DFT results

Q: What does ωB97M-V//r2SCAN+rVV10 give for the reaction Mg-O-H* + Hf(NMe2)4 → Mg-O-Hf(NMe2)3* + HNMe2 (next cycle's ligand exchange; following O-H* + MgCp2 → O-Mg(C5H5)* + CpH and then O-Mg(C5H5)* + H2O → O-Mg(OH)* + CpH; the grafted Mg is bonded to two O and one OH of the surface) on α-cristobalite SiO2(101) with 4.9 single Si-OH groups per nm² (1.63 nm² supercell) (remark: not checked against measurements; the reference surface relaxed to a lower form)?
A: The reaction energy with both reactants and products at infinite separation is -1.05 eV, the E_rxn with the gaseous product still adsorbed, relative to the separated reactants is -2.32 eV and the energy cost of desorbing the gaseous product from the surface is 1.28 eV.

Task: estimate the transition-state theory on rev-vdW-DF2//r2SCAN+rVV10 result for the reaction Si-H* + SiCl4 → Si-SiCl3* + HCl on Si(100) (2×1) reconstructed surface with every dimer atom capped by one H (1.18 nm² supercell, gas pressure 10 Pa) (remark: this method missed its lab check on sticking probabilities; an upper limit; other bonds change too; with estimated vibrations).
Answer: log k (base 10, k in s⁻¹) for the surface reaction from the adsorbed state at 250 °C -5.1

Q: What does PBEsol + Kubo-Greenwood give for CaSi2 (amorphous) (generated by the melt-quench method, ionic motion neglected) (remark: the same calculation in r2SCAN missed its lab check on glasses; the true value may be far higher, owing to localization; such Si-rich glasses come out far too low; functionals differ widely on it; a learned potential made the glass)?
A: The ρ0 is 646 uOhm cm.

Q: What does HSE06 hybrid DFT give for Y on Si's site in β-Si3N4 (P63/m) (charge 0, spin 1/2, about Cs symmetry, nucleus: Y with 5 N at 2.08 to 2.84 Å, part of the defect, 2.17 Å from the atom with the most spin)?
A: The atomic spin population (Voronoi partitioning) is -0.006 electrons, the s-projected spin magnetization within the atom's PAW sphere is -0.002 electrons, the site-projected net spin of p character (PAW sphere) is 0.005 electrons, the d-orbital spin population in the atom's PAW sphere is -0.011 electrons and the Nf↑ − Nf↓ in the atom's PAW sphere is 0.001 electrons.

Task: estimate the a collision-limit estimate on r2SCAN-D4//PBE0-D3(BJ) result for the gas-phase reaction SiPhCl3 → SiCl3 + Ph (remark: not checked against measurements).
Answer: log₁₀ of the upper-bound high-pressure-limit rate coefficient in s⁻¹ at 200 °C -23.8, log₁₀ of the upper-bound high-pressure-limit rate coefficient in s⁻¹ at 300 °C -16.2 and log₁₀ of the upper-bound high-pressure-limit rate coefficient in s⁻¹ at 400 °C -11.0

Task: estimate the PBE0-D3(BJ)//ωB97X-D3(BJ) result for the gas-phase dissociative electron attachment e⁻ + ZnEt2(PMe3) → ZnEt(PMe3) + C2H5⁻ (remark: not checked against measurements).
Answer: 0 K thermochemical threshold energy 3.08 eV

Q: What does rev-vdW-DF2 give for Ti(cyclo[CCHCHCHCH]) adsorbed on Si/Ti-terminated C54-TiSi2(131) (axes a < b < c)?
A: The d(Ti_ads–Si_surf), shortest is 2.40 angstrom, the shortest titanium-titanium bond from adsorbate to surface is 2.79 angstrom, the d(C_ads–Si_surf), shortest is 1.91 angstrom, the d(C_ads–Ti_surf), shortest is 2.39 angstrom, the maximum Ti-C bond length within the adsorbate is 2.42 angstrom and the maximum C-C bond length within the adsorbate is 1.45 angstrom.

Task: estimate the DFT-LDA result for perovskite NdGaO3 (stress-free, space group Pnma, pseudocubic axes a ≤ b ≤ c) (remark: the same calculation in r2SCAN+rVV10 missed its lab check).
Answer: soft-mode frequency (E ∥ a) 185 1/cm, soft-mode frequency (E ∥ b) 180 1/cm, c-axis soft-mode frequency 180 1/cm, relative weight of the soft mode in the phonon part of the permittivity (E ∥ a) 0.26, fraction of the b-axis ionic permittivity due to the soft mode 0.11 and soft-mode fraction of the ionic dielectric constant along c 0.11

Q: What does ωB97M-V without VV10//ωB97X-D3(BJ) give for gaseous GaClI (name: chloroiodogallium) (remark: not checked against measurements)?
A: The average static electronic dipole polarizability is 12.6 Å3.

Task: estimate the DLPNO-CCSD(T)/CBS//B3LYP-D4 plus ωB97M-V/SMD solvation result for the reaction CH3COOH + Ta(O)(OH)2(OTa(O)(OH)2) → Ta(O)(OH)2(OC(O)(CH3)) + Ta(O)(OH)3 in aqueous solution (solutes in molecular (undissociated) form, 1 M in pure water, implicit solvation only) (remark: checked against only a few measurements).
Answer: ΔG at 25 °C 31.2 kJ/mol

Q: What does one-shot HSE06 on r2SCAN+rVV10 orbitals and geometries give for an unsupported 6-cation-layer (010) slab cleaved from ferroelectric o-ZrO2 (Pca21) (polarization along c, NH substituted for O on both surfaces, 1 per surface per 27 Å² cell) (remark: not checked against measurements; sensitive to the arrangement of H; the k-mesh can miss a band edge)?
A: The Eea relative to the bulk conduction-band edge (mean of both sides) is 1.95 eV.

Q: What does PBEsol ΔSCF on r2SCAN geometries give for the boron-silicon pair (B_Ge–Si_Ge) in germanium (at the measured lattice, charge -1, atom: Si with 1 B at 2.08 Å and 3 Ge at 2.44 Å, part of the defect) (remark: such values missed their lab check; one k-point can split like atoms by about 0.3 eV; the frozen core may make Si's shifts 10 to 20% too large)?
A: The Si 2p binding energy minus that of silicon substituting for germanium in charge state 0 is -0.20 eV.

Q: What does r2SCAN meta-GGA give for an O atom (bonded to 3 In at 2.05 to 2.19 Å) in amorphous In-Ga-Zn-O (In:Ga:Zn = 5:1:3) (defect-free, melt-quenched sample 3) (remark: such values missed their lab check; a learned potential made the glass)?
A: The ¹⁷O C_Q is 6.11 MHz and the electric field gradient asymmetry parameter is 0.43.

Task: estimate the DD-PBE0 on HSE06 geometries result for the fluorine-nitrogen pair (F_O–N_i) in monoclinic hafnium(IV) oxide (charge +1, spin 1/2, on the O site with 3 Hf at a mean 2.08 Å, about C1 symmetry, nucleus: Hf with 7 O at 2.07 to 2.29 Å and 1 N at 2.27 Å, 2.27 Å from the atom with the most spin) (remark: this charge is never the stable one; the isotropic part lacks core polarization).
Answer: A_iso(¹⁷⁷Hf) -11.8 MHz and ¹⁷⁷Hf dipolar HFC A_dip (A∥ = A_iso + 2A_dip) -0.26 MHz

Q: What does DFT (PBEsol) give for a single W adatom on Rh(100) (remark: the same calculation in r2SCAN+rVV10 missed its lab check on metal adatoms; the adatom is metastable, as it's lower once it enters or rearranges the surface)?
A: The adsorption energy relative to the free atom (negative = bound) is -8.163 eV.

Q: What does rev-vdW-DF2 give for benzotriazole adsorbed on Ru(0001), with a quarter layer of O in hcp hollows (2×2) (molecular adsorbate, areal density 0.99 nm⁻²)?
A: The length of the shortest adsorbate-to-surface N-Ru bond is 2.06 angstrom.

Task: estimate the DFT-LDA result for the perovskite phase of BaZrO3 ((001) film, 0% epitaxial strain, C2/m phase, pseudocubic a ≤ b, monodomain, at constant strain and T = 0 K) (remark: not checked against measurements; its symmetry isn't settled).
Answer: orientationally averaged static dielectric constant 50.2, out-of-plane static κ 45.7, static k-value in the a direction 52.4, static εr along b 52.5 and static permittivity εc 45.7

Task: estimate the PBE0-D3(BJ)//ωB97X-D3(BJ) result for the gas-phase dissociative ionization e⁻ + SnCl2(py) → SnCl2 + pyridine⁺ + 2 e⁻ (py: pyridine) (remark: not checked against measurements).
Answer: 0 K thermochemical threshold energy 9.96 eV

Q: What does scalar-relativistic PBE0 give for the P–W pair (neutral atoms, isolated) (lowest electronic state found, head-on collision, vs. center-of-mass energy) (remark: not checked against measurements)?
A: The minimum approach distance at an energy of 1000 eV is 0.571 angstrom and the minimum approach distance at an energy of 3000 eV is 0.4022 angstrom.

Q: What does r2SCAN+rVV10 on rev-vdW-DF2 geometries give for an ordered monolayer of the carboxylic acid C9H18O2 (R-COOH → RCOO* + ½ H2, R = octyl) on pristine Mo(110) (remark: this kind of calculation missed its lab check; at one density or more, a carboxylate has bent over, and binds through its carbon too)?
A: The most stable coverage by energy per molecule (among 3.58, 4.09 and 4.77) is 3.58 molecules/nm².

Q: What does r2SCAN+rVV10 give for the reaction Si-N + HF → Si-F + H-N of one molecule with one Si-N bond in amorphous SiOCN with 11% H (modelled as Si40O40N18C10H14) (at one 1.72 Å bond picked as typical, with the attacked Si bonded to 2 O and 2 N, and the leaving N to 3 Si at angles of 118° and 118° to the bond, at the transition state) (remark: the glass is a bond-switching model; other bonds change too; the highest of 2 saddles; the attacked bond doesn't fully break)?
A: The Si···N separation of the attacked centre and the leaving atom is 1.84 angstrom, the Si–F_mol distance at the attacked Si is 1.94 angstrom, the F(molecule)–H(transferred) distance is 2.07 angstrom and the internuclear distance r from the migrating H to the leaving-group N is 1.04 angstrom.

Q: What does r2SCAN+rVV10 give for Sr in place of Hf paired with a vacancy of O at the 180° domain wall on (010) in polar orthorhombic (Pca21) HfO2 (with the tetragonal pattern reversed and the polar layers in register, which is locally Pbca, charge 0, defect at (0, 0, 0) and (0.25, -0.25, -0.25) of the non-polar parent's cell, 3-fold O site, one defect per 53 Å² of wall, wall moving with oxygen crossing the cation plane) (remark: not checked against measurements; the defect partly reverses its neighbours; the defect changes its form as the wall passes; a layer can be half reversed, so the wall's places are only nominal; the defect's form is only metastable; a lower path may be missing; a lower form on the path isn't counted; a well on the path isn't counted)?
A: The easier-direction activation barrier for a domain-wall step across the defect is 0.920 eV and the activation energy for the domain wall to step through the defect (harder direction) is 1.360 eV.

Task: estimate the CCSD(T)//ωB97X-D3(BJ) result for the gas-phase dissociative ionization e⁻ + Sb(vinyl) → Sb⁺ + C2H3 + 2 e⁻ (remark: not checked against measurements; an atom's spin-orbit lowering may be too small).
Answer: 0 K thermochemical threshold energy 11.08 eV

Q: What does r2SCAN meta-GGA give for the Σ17 (223)[1-10] symmetric tilt grain boundary in bcc Ta (remark: not checked against measurements)?
A: The bulk work of separation W_sep for the same planes as the GB is 5.93 J m-2.

Task: estimate the optB88-vdW//rev-vdW-DF2 result for the reaction Ti(N(CH3)2)N* → Ti(N(CH3)2)* + N* on N/Ti-terminated TiN(100) (remark: this method puts whole depositions too far uphill).
Answer: reaction energy with each species adsorbed separately 3.13 eV

Task: estimate the HSE06 on r2SCAN geometries result for heavily boron-doped 3C-SiC (F-43m, doping concentration 1.5×10²¹ cm⁻³, 3.12% Si-site substitution) (neutral dopants in a periodic supercell, undoped r2SCAN lattice parameters, without SOC) (remark: not checked against measurements).
Answer: Fermi level position below the VBM in a rigid-band model of the undoped host with the same number of holes 0.164 eV and rigid-band DOS at EF of the host at the same p-type carrier concentration 1.3e+22 per eV per cm³

Task: estimate the r2SCAN on r2SCAN+rVV10 geometries result for a surface Ru atom (bonded to 6 Al and 4 Ru, and to I of the adsorbate; 0.1 Å above the adsorbate-free surface's top heavy atom; one of 2 alike) beside intact adsorbed SiH2I2 on bare RuAl(110) surface (adsorbed at an areal density of 1.00/nm²) (remark: at best metastable, as a reacted form is lower).
Answer: ground-state q_Bader(Ru) -1.70 e and Q_Bader of Ru (final state, incl. core-hole charge) -1.54 e

Q: What does transition-state theory on optB88-vdW//r2SCAN+rVV10 (no better than guessing on published processes) give for the initial uptake of bis(cyclopentadienyl)ruthenium with no inhibitor on clean ruthenium (0001) versus OH-terminated amorphous SiO2 (4.1 OH/nm²) (precursor supplied at 10 Pa) (remark: r2SCAN+rVV10 missed its lab check on sticking probabilities; first steps on ideal surfaces, not a film's selectivity; one patch of a glass that a learned potential made; the slab has a lower form; this approach missed its lab check on selectivity; uptake on Ru(0001) may be too high)?
A: The log10 of the uptake rate ratio of Ru(0001) to SiO2 at 150 °C is 14.4, the log10 of the uptake rate ratio of Ru(0001) to SiO2 at 250 °C is 11.6 and the log10 of the uptake rate ratio of Ru(0001) to SiO2 at 350 °C is 9.7.

Task: estimate the r2SCAN+rVV10 result for one N2 molecule in non-crystalline sp² BN (passing through one cell's bottleneck ring (9 B, 9 N), centered 2.13 Å from the nearest glass atom before insertion, nearest contact N···N = 2.48 Å) (remark: not checked against measurements; the glass is a bond-switching model; for the intact gas, which may also react with the glass).
Answer: permeation activation energy EP (maximum along the most favorable pathway through the glass, measured from the free gas) 1.17 eV, migration energy Em (deepest site to the peak of the lowest-barrier path across the glass) 1.31 eV and zero-point energy correction to the permeation barrier 0.05 eV

Q: What does r2SCAN meta-GGA give for SnO2 (P42/mnm) with Ti on 2.08% of the Sn sites (5.7×10²⁰ cm⁻³) (periodic array of neutral dopants, at the undoped r2SCAN lattice, no spin-orbit coupling) (remark: not checked against measurements)?
A: The host-band free-carrier count per dopant is 0.00.

Q: What does r2SCAN-D4/SMD//B3LYP-D4 with no outer waters and a literature proton hydration energy give for the dissociation of protonated C3H4N2 in water (C3H5N2⁺ ⇌ C3H4N2 + H⁺) (ligand, in any protonation state: imidazole) (remark: the same calculation in ωB97M-V/SMD missed its lab check; the method's mean absolute error on like measurements is 3.4 log units)?
A: The acid ionization constant (pK_a) at 25 °C is 5.9.

Q: What does harmonic transition-state theory on RPBE//rev-vdW-DF2 give for the reaction Al(CH3CH(CH2)CH3)2* + TaBr5* → Al(CH3CH(CH2)CH3)2Br* + TaBr4* on Al-terminated Al3Ta(110) (remark: a lower minimum lies just before the saddle)?
A: The log10 of the forward rate constant in site⁻¹ s⁻¹ at 200 °C and unit coverages is 9.7, the log10 of the forward rate constant in site⁻¹ s⁻¹ at 300 °C and unit coverages is 10.1 and the log10 of the forward rate constant in site⁻¹ s⁻¹ at 400 °C and unit coverages is 10.3.